{"formula": "second transition state in the aqueous cleavage of the Si-O bond of Si(OH)3-OSiH3 (a cluster model of SiO2) by water (helped by H2PO4⁻)", "case": "3 further explicit waters, etchant at 1 mol/L, associative path; at this point: H transfer", "xc": "B3LYP-D4/C-PCM", "length of the Si–O bond to the leaving group [Å]": 1.754, "unsigned wavenumber of the imaginary mode [1/cm]": 565}
{"formula": "first transition state in the aqueous cleavage of the Si-O bond of Si(OSi(OH)3)(OH)2-OSi(OH)3 (a cluster model of SiO2) by OH⁻", "case": "3 further explicit waters, etchant at 1 mol/L, associative path; at this point: Si-O forms and H transfer", "xc": "B3LYP-D4/C-PCM", "length of the Si–O bond to the leaving group [Å]": 1.662, "unsigned wavenumber of the imaginary mode [1/cm]": 625, "r(Si–O, forming) [Å]": 1.974, "angle of the bond being formed to the leaving-group bond [deg]": 88}
{"formula": "second transition state in the aqueous cleavage of the Si-O bond of SiF3-OB(OH)3⁻ (a cluster model of borosilicate glass) by H3PO4", "case": "3 further explicit waters, etchant at 1 mol/L, associative path; at this point: H transfer", "xc": "B3LYP-D4/C-PCM", "length of the Si–O bond to the leaving group [Å]": 1.741, "unsigned wavenumber of the imaginary mode [1/cm]": 239}
{"formula": "intermediate of the gas-phase ligand exchange Ir(acac)(CO)2 + SiH(CH3)3 → IrH(CO)2 + Si(CH3)3(OC(CH3)(CHC(CH3)(O)))", "case": "singlet, whose only reacting bonds are the old Ir-O and the new Ir-H; acac: acetylacetonate", "xc": "ωB97X-D3(BJ)", "distance between the Si and O atoms that become bonded in the reaction [Å]": 3.00, "Mayer bond order of the Si–O bond formed in the reaction": 0.04}
{"formula": "second transition state in the aqueous cleavage of the Si-O bond of SiF3-OB(OH)2 (a cluster model of borosilicate glass) by HF with H3O⁺", "case": "3 further explicit waters, etchant at 1 mol/L, its parts already together, associative path; at this point: Si-O forms and H transfer", "xc": "B3LYP-D4/C-PCM", "remark": "a structure keeps a stray imaginary mode", "length of the Si–O bond to the leaving group [Å]": 1.830, "unsigned wavenumber of the imaginary mode [1/cm]": 49, "r(Si–O, forming) [Å]": 3.150, "angle of the bond being formed to the leaving-group bond [deg]": 79}
{"formula": "intermediate (INT) along the aqueous-phase pathway for Si–O bond breaking by the OH⁻ anion in the Si(OSiH₃)(OH)₂-OSiH₃ cluster model of SiO₂", "case": "3 further explicit waters, etchant at 1 mol/L, associative path; at this point: adduct", "xc": "B3LYP-D4/C-PCM", "length of the Si–O bond to the leaving group [Å]": 1.793}
{"formula": "first transition state in the aqueous cleavage of the Si-O bond of Si(NH2)2(OH)-OSiH3 (a cluster model of silicon oxynitride) by H3PO4", "case": "3 further explicit waters, etchant at 1 mol/L, associative path; at this point: Si-O forms and 3 H transfers", "xc": "B3LYP-D4/C-PCM", "length of the Si–O bond to the leaving group [Å]": 1.650, "unsigned wavenumber of the imaginary mode [1/cm]": 667, "r(Si–O, forming) [Å]": 1.960, "angle of the bond being formed to the leaving-group bond [deg]": 89}
{"formula": "sixth transition state in the aqueous cleavage of the Si-O bond of Si(NH2)2(OH)-OSiH3 (a cluster model of silicon oxynitride) by HF with H3O⁺", "case": "3 further explicit waters, etchant at 1 mol/L, its parts already together, associative path; at this point: Si-O breaks", "xc": "B3LYP-D4/C-PCM", "length of the Si–O bond to the leaving group [Å]": 2.794, "unsigned wavenumber of the imaginary mode [1/cm]": 72}